Q: What does DFT-r2SCAN give for hexagonal GaN (P63mc) with Cd substituting for 2.78% of the Ga atoms (1.2×10²¹ cm⁻³) (regularly spaced neutral dopants, constrained to the pristine r2SCAN cell, no SO coupling) (remark: not checked against measurements; its carriers are neither clearly free nor bound; the valence band edge is ill-defined)?
A: The computed mean energy of the minority-spin impurity band in the gap (above the valence band edge) is 0.16 eV, the computed bottom of the minority-spin impurity band in the gap (above the valence band edge) is 0.07 eV, the computed top of the minority-spin impurity band in the gap (above the valence band edge) is 0.30 eV, the filling of the minority-spin impurity band in the gap is 18 %, the share on Cd of the minority-spin impurity band in the gap is 11 % and the share on Cd's neighbors of the minority-spin impurity band in the gap is 41 %.

Q: What does DFT-r2SCAN give for the 4H polytype of SiC (P6₃mc) with boron substituted for 6.25% of its carbon atoms (3.0×10²¹ dopants per cm³) (periodic neutral impurity centers of 3m symmetry, pseudo-cubic site with a first shell of 4 Si, pristine r2SCAN lattice vectors, non-SOC calculation) (remark: not checked against measurements; another form is close in energy, and other methods may prefer it; its carriers are neither clearly free nor bound; the valence band edge is ill-defined)?
A: The computed mean energy of the minority-spin impurity band in the gap (above the valence band edge) is 0.29 eV, the computed bottom of the minority-spin impurity band in the gap (above the valence band edge) is -0.27 eV, the computed top of the minority-spin impurity band in the gap (above the valence band edge) is 0.87 eV, the filling of the minority-spin impurity band in the gap is 42 %, the share on B of the minority-spin impurity band in the gap is 27 % and the share on B's neighbors of the minority-spin impurity band in the gap is 28 %.

Q: What does LAK on r2SCAN geometries give for B-substituted 4H-SiC (P63mc, dopant concentration 3.8×10²⁰ cm⁻³, 0.781% of C positions) (periodic neutral impurity centers of 3m symmetry, pseudo-cubic site with a first shell of 4 Si, pristine r2SCAN lattice vectors, non-SOC calculation) (remark: not checked against measurements; another form is close in energy, and other methods may prefer it; its carriers are neither clearly free nor bound; the valence band edge is ill-defined)?
A: The computed mean energy of the minority-spin impurity band in the gap (above the valence band edge) is 0.19 eV, the computed bottom of the minority-spin impurity band in the gap (above the valence band edge) is 0.02 eV, the computed top of the minority-spin impurity band in the gap (above the valence band edge) is 0.28 eV, the filling of the minority-spin impurity band in the gap is 31 %, the share on B of the minority-spin impurity band in the gap is 17 % and the share on B's neighbors of the minority-spin impurity band in the gap is 16 %.

Q: What does DFT-r2SCAN give for nitrogen-doped 3C-SiC (F-43m) with [N_Si] = 4.5×10²⁰ cm⁻³ (0.926% of that sublattice) (periodic doping, neutral charge state, lattice vectors held at pristine r2SCAN values, 3m symmetry at the dopant, SOC off) (remark: not checked against measurements)?
A: The computed mean energy of the minority-spin impurity band in the gap (above the valence band edge) is 0.39 eV, the computed bottom of the minority-spin impurity band in the gap (above the valence band edge) is 0.35 eV, the computed top of the minority-spin impurity band in the gap (above the valence band edge) is 0.46 eV, the filling of the minority-spin impurity band in the gap is 100 %, the share on N of the minority-spin impurity band in the gap is 22 % and the share on N's neighbors of the minority-spin impurity band in the gap is 23 %.

Q: What does LAK on r2SCAN geometries give for 3C-SiC (F-43m) with B on 0.926% of the C sites (4.5×10²⁰ cm⁻³) (periodic array of neutral dopants, at the undoped r2SCAN lattice, no spin-orbit coupling) (remark: not checked against measurements; its carriers are neither clearly free nor bound; the valence band edge is ill-defined)?
A: The computed mean energy of the minority-spin impurity band in the gap (above the valence band edge) is 0.14 eV, the computed bottom of the minority-spin impurity band in the gap (above the valence band edge) is 0.00 eV, the computed top of the minority-spin impurity band in the gap (above the valence band edge) is 0.23 eV, the filling of the minority-spin impurity band in the gap is 69 %, the share on B of the minority-spin impurity band in the gap is 17 % and the share on B's neighbors of the minority-spin impurity band in the gap is 17 %.